First-principles data

Be₃Cl₈Ge₄MgS₈ [Cc]
functional: HSE
calculated Eg: 3.73 eV

PtS₄Se₄Sn₃ [P-3m1]
functional: HSE
calculated Eg: 1.15 eV

γ-copper iodide
functional: HSE
calculated Eg: 2.72 eV
lab value: band gap = 3.1 eV (γ, direct)

BeCuGaSe₃ [Cm]
functional: HSE
calculated Eg: 1.78 eV

C₁₀H₁₇ [P-1]
functional: HSE06+D3
calculated Eg: 3.30 eV

Cu₁₀Mn₂S₇ [Cc]
functional: HSE
calculated Eg: 1.99 eV

Pb15TiO17 [Pmm2]
functional: r²SCAN+rVV10
calculated Eg: 1.53 eV

Nb12Sn3Bi [Fm-3]
functional: r²SCAN
calculated Eg: 0.00 eV

Hf₂O₉Ta₂ [Amm2]
functional: HSE
calculated Eg: 4.26 eV

chalcopyrite magnesium germanium phosphide
functional: HSE
calculated Eg: 2.07 eV
lab value: MgGeP2 (sphalerite, F-43m): band gap = 2.0 eV

AgAs₃Ca₂Ni₂O₁₂ [C2/c]
functional: r²SCAN+U
calculated Eg: 2.66 eV

Cl₇CsNa₂Sn₂ [Fmm2]
functional: r²SCAN
calculated Eg: 2.15 eV

Al₂GeSb₄Zn [I-42m]
functional: r²SCAN+rVV10
calculated Eg: 0.47 eV

Al2SnSi2O8 [C2/c]
functional: r²SCAN
calculated Eg: 4.55 eV

B₁₆Cs₂F₂₄N₁₆Si₃Sn₅ [P1]
functional: HSE
calculated Eg: 4.79 eV

BaBi₃Ca₂ [Cmcm]
functional: rev-vdW-DF2
calculated Eg: 0.00 eV